Ge dangling bond with two Ge and one O back bonds near the Ge(001)/SiO2 interface, 0.6 Å into the Ge from interface 1, total charge +1, reaction: Ge-H + H on an anion → bare Ge + H2 by DFT-HSE06 (remark: one path at one site in one model; not checked against measurements) -> initial state (IS) energy with the noninteracting neutral dangling bond, H2 gas molecule and Ge valence-band-edge hole as the reference -1.08 eV